Simulation summary

- In<sub>3</sub>Ga<sub>3</sub>P<sub>2</sub>As<sub>4</sub> (Pm): PBEsol v<sub>L</sub> (polycrystal) 4.651 km s⁻¹, polycrystalline transverse sound velocity 2.596 km s⁻¹, elastic Debye temperature θ<sub>D</sub> 296.8 K
- ScZrBi (I4/mmm), Nb incorporated on the Zr sublattice, 1 out of 10: r2SCAN+rVV10 mean density of states in a window of roughly ±0.4 eV centred on E<sub>F</sub> 0.888 states/eV per atom
- Sn<sub>3</sub>Ge<sub>4</sub> (R-3m), As incorporated on the Ge sublattice (site 2 of 4), 1 out of 24: PBEsol (remark: doubtful: it relaxed to a cell whose proportions differ from the given one's by over 8%) mean density of states in a window of roughly ±0.4 eV centred on E<sub>F</sub> 0.149 states/eV per atom
- BaSrPdAl (R3m), (11-20) surface plane, 8.8 Å thick: HSE06 (remark: doubtful: it includes the strain energy of another functional's geometry) specific surface energy 0.53 J m⁻²
- PbCd<sub>4</sub>Te<sub>5</sub> (Imm2), (100) surface plane, 6.9 Å thick: HSE06 calculated E<sub>gap</sub> 1.83 eV
- RuPdSi<sub>4</sub> (R-3m), Al incorporated on the Si sublattice (4-fold site), 25% Al doping: HSEsol mean density of states in a window of roughly ±0.4 eV centred on E<sub>F</sub> 0.403 states/eV per atom
- magnesium acetylide (P4<sub>2</sub>/mnm), Rh incorporated on the Mg sublattice, 1 out of 16: DD-RSH-CAM calculated largest gap near E<sub>F</sub> 4.196 eV, calculated energy separation between the highest filled and lowest empty states 4.196 eV, cell spin magnetic moment 1 μB, largest atomic spin magnetic moment 0.790 μB
- CaPb<sub>2</sub>Br<sub>6</sub>, neutral Br vacancy (next to 1 Ca and 2 Pb) in a sheet, supercell size: 27 atoms: HSE06 calculated largest gap near E<sub>F</sub> 2.221 eV, calculated energy separation between the highest filled and lowest empty states 1.060 eV, cell spin magnetic moment 1 μB, largest atomic spin magnetic moment 0.181 μB
- CaTaGe (P4/nmm), neutral Ta vacancy, 24-atom cell, from the pure elements: optB88-vdW (remark: doubtful: it includes the strain energy of another functional's geometry) E<sub>form</sub> 2.41 eV
- ScVSb (Pnma), (001) surface plane, 12.6 Å thick: HSE06 calculated E<sub>gap</sub> 0.00 eV
- Hf3PdNi2Al3 (P-62m), (10-10) surface, 12.0 Å film: r2SCAN+rVV10 work function Φ 4.09 eV
- LaY<sub>3</sub>Te<sub>4</sub> (Cmmm), neutral N interstitial defect, 48-atom simulation cell, with respect to the elemental phases: r2SCAN E<sub>form</sub> -2.45 eV
- ZrRh<sub>3</sub>Ge<sub>2</sub> (P6<sub>3</sub>/mmc), neutral Rh vacancy (11-fold site), 36-atom simulation cell, with respect to the elemental phases: HSE06 (remark: doubtful: it includes the strain energy of another functional's geometry) E<sub>form</sub> 3.08 eV
- Mo<sub>4</sub>Se<sub>6</sub>TeS (P1): HSE06+D3(BJ) calculated E<sub>gap</sub> 0.00 eV
- TaTi3C4 (Cmmm): rMS-RPBEl mean density of states in a window of roughly ±0.4 eV centred on E<sub>F</sub> 0.231 states/eV per atom
- Ge<sub>2</sub>ZrF<sub>8</sub> (C2/m), two-dimensional (2D) nanosheet, 3L: vdW-DF3-opt2 EA 2.81 eV
- Hf2Ni2Zn3 (C2/m), (100) surface, 8.2 Å film: r2SCAN mean nearest-neighbour distance 2.430 Å, film thickness t from the outermost nuclear positions 6.235 Å, shortest interatomic distance d<sub>min</sub> 2.404 Å
- InScO<sub>3</sub> (R3m), (11-20) surface plane, 6.8 Å thick: LDA calculated E<sub>gap</sub> 2.30 eV
- Ag<sub>2</sub>ZnF<sub>5</sub> (Cmcm), (001) surface plane, 5.3 Å thick: r2SCAN+D3(BJ) work function Φ 6.60 eV
- Ti<sub>3</sub>Ru (Immm): PBEsol formation energy from the elements -0.40 eV/atom
- Zr<sub>4</sub>GaSb (P4/mcc): r2SCAN unit-cell parameter a 6.772 Å, unit cell dimension c 5.644 Å
- Ge<sub>2</sub>O<sub>3</sub> (R-3), two-dimensional (2D) nanosheet, 2L: r2SCAN+rVV10 (remark: doubtful: two programs disagree under rev-vdW-DF2) CBM effective mass 1.17 m₀
- Fe<sub>4</sub>PtPd<sub>3</sub> (Cmmm): r2SCAN unit-cell parameter a 5.435 Å, lattice parameter b 7.445 Å, unit cell dimension c 5.437 Å
- ordered W<sub>3</sub>Se<sub>1.5</sub>S<sub>0.5</sub> (Amm2): r2SCAN+rVV10 (remark: doubtful: the cell and its end members may not have kept one structure) ΔH<sub>mix</sub> relative to W<sub>3</sub>S<sub>2</sub> (I4/mmm) and W<sub>3</sub>Se<sub>2</sub> (I4/mmm) 34.06 meV atom⁻¹